First-principles data

Cu2NiCo (P4/mmm) by PBEsol → lowest optical phonon frequency at Γ (imaginary shown as negative) 190.5 cm⁻¹
In3Al2P3As2 (Imm2), +1% (001) biaxial strain by PET-MAD-S 1.6 (machine-learned potential) → lowest optical phonon frequency at Γ (imaginary shown as negative) 49.47 cm⁻¹
Al6N3PAs2 (P31m) by HSE06 → lowest optical phonon frequency at Γ (imaginary shown as negative) 128.2 cm⁻¹
Ba2RuAlO6 (Fm-3m) by SevenNet-l3i5 (machine-learned potential) (remark: not the ground state) → lowest optical phonon frequency at Γ (imaginary shown as negative) 131.1 cm⁻¹
Ta7Pt (I4/mmm), ε_[100] = -0.5%, uniaxial by EAM (force field) → lowest optical phonon frequency at Γ (imaginary shown as negative) 83.15 cm⁻¹
WMoSi (Pmmn) by PET-MAD-S 1.6 (machine-learned potential) → lowest optical phonon frequency at Γ (imaginary shown as negative) 125.4 cm⁻¹
Pd5SnAs (P4/mmm) by PBEsol → lowest optical phonon frequency at Γ (imaginary shown as negative) 89.48 cm⁻¹, basal-plane resistivity due to electron-phonon scattering at room temperature 20.04 uOhm cm, c-axis electron-phonon resistivity at room temperature 16.79 uOhm cm, electron-phonon coupling parameter 0.304, electron mean free path at room temperature 8.834 nm
AlGaSe5 (I-4), under 0.5 GPa pressure by PBEsol → lowest optical phonon frequency at Γ (imaginary shown as negative) 84.93 cm⁻¹, mean high-frequency relative permittivity 11.14, long-wavelength index of refraction (isotropic average) 3.338, extraordinary minus ordinary refractive index -0.740
Mg5PdGa (P4/mmm) by PET-MAD-S 1.6 (machine-learned potential) → lowest optical phonon frequency at Γ (imaginary shown as negative) 100.8 cm⁻¹
K2CsI2Br (Immm) by PBEsol → lowest optical phonon frequency at Γ (imaginary shown as negative) 38.11 cm⁻¹, mean high-frequency relative permittivity 2.863, long-wavelength index of refraction (isotropic average) 1.692
IBr3 (P-1), under 3 GPa pressure by HSE06+D3 → lowest optical phonon frequency at Γ (imaginary shown as negative) 47.67 cm⁻¹
Ni2AuIn (P4/mmm) by r2SCAN → lowest optical phonon frequency at Γ (imaginary shown as negative) 99.36 cm⁻¹
MnPbO3 (R-3) by PBEsol → lowest optical phonon frequency at Γ (imaginary shown as negative) 84.03 cm⁻¹
WMoO6 (R3m), under 8 GPa pressure by r2SCAN → lowest optical phonon frequency at Γ (imaginary shown as negative) -122.9 cm⁻¹
gamma-Si3N4 (Fd-3m), +3% biaxial strain in the (111) plane, other dimensions held by r2SCAN → lowest optical phonon frequency at Γ (imaginary shown as negative) 294.5 cm⁻¹
V4Au (I4/m), cell parameters taken from Ta4Au by PBEsol → lowest optical phonon frequency at Γ (imaginary shown as negative) 73.51 cm⁻¹
PtCd2 (Cmcm) by PBEsol → lowest optical phonon frequency at Γ (imaginary shown as negative) 62.99 cm⁻¹, electron-phonon coupling parameter 0.295, electron mean free path at room temperature 14.76 nm
Ti2MoAu (Ama2) by PBEsol → lowest optical phonon frequency at Γ (imaginary shown as negative) 83.71 cm⁻¹, electron-phonon coupling parameter 0.655, electron mean free path at room temperature 2.277 nm
D022-Mn3Ga (I4/mmm) by r2SCAN → lowest optical phonon frequency at Γ (imaginary shown as negative) 182.5 cm⁻¹
MoIn2SbO8 (Cmmm) by HSE06 (remark: not the ground state) → lowest optical phonon frequency at Γ (imaginary shown as negative) 115.8 cm⁻¹
WSe3 (Im-3), -2% (001) biaxial strain by MACE-MPA-0 (machine-learned potential) → lowest optical phonon frequency at Γ (imaginary shown as negative) 35.82 cm⁻¹
CdHgZn6Se8 (P3m1) by Stillinger-Weber (force field) → lowest optical phonon frequency at Γ (imaginary shown as negative) 23.27 cm⁻¹
Mg2Cd4ZnS7 (R3m) by r2SCAN → lowest optical phonon frequency at Γ (imaginary shown as negative) 25.59 cm⁻¹, mean κ_lat (T = 300 K) 8.419 W/(m K), κL (⊥ c, 300 K) 9.491 W/(m K), average κL at room temperature (isotopically pure) 8.722 W/(m K)
Ti2Co2Al (Immm) by EAM (force field) (remark: doubtful: it relaxed to a cell whose proportions differ from the given one's by over 8%) → lowest optical phonon frequency at Γ (imaginary shown as negative) -69.83 cm⁻¹
Y3Au2In (P4/mmm), +2% (100) biaxial strain by HSE06 → lowest optical phonon frequency at Γ (imaginary shown as negative) 42.78 cm⁻¹
MgLu3Y2 (P4/mmm), cell parameters taken from MgLa3Y2 by SevenNet-l3i5 (machine-learned potential) → lowest optical phonon frequency at Γ (imaginary shown as negative) 29.45 cm⁻¹
Ga3BP4 (Pmm2) by PET-OMAD-S (machine-learned potential) → lowest optical phonon frequency at Γ (imaginary shown as negative) 88.85 cm⁻¹
TaVSn (Imma) by MACE-MPA-0 (machine-learned potential) → lowest optical phonon frequency at Γ (imaginary shown as negative) -54.69 cm⁻¹
Nb7V (I4/mmm) by GFN1-xTB (tight binding) → lowest optical phonon frequency at Γ (imaginary shown as negative) 90.19 cm⁻¹
Sn4Ge7Si (P3m1) by GFN1-xTB (tight binding) → lowest optical phonon frequency at Γ (imaginary shown as negative) 17.67 cm⁻¹
Bi2TlO4F (C2/m) by r²SCAN+D3(BJ) → lowest optical phonon frequency at Γ (imaginary shown as negative) 52.20 cm⁻¹, mean high-frequency relative permittivity 5.953, long-wavelength index of refraction (isotropic average) 2.440
In4AlP4Sb (R3m) by r2SCAN → lowest optical phonon frequency at Γ (imaginary shown as negative) 29.95 cm⁻¹, mean κ_lat (T = 300 K) 11.38 W/(m K), κL (⊥ c, 300 K) 14.03 W/(m K), average κL at room temperature (isotopically pure) 11.42 W/(m K)